First-principles data

compound	symmetry	system	method	strain energy Es [meV atom⁻¹]	tension-positive uniaxial stress [GPa]
LaLuO3	Pnma	+1% uniaxial strain along [100]	PBEsol	0.868	1.944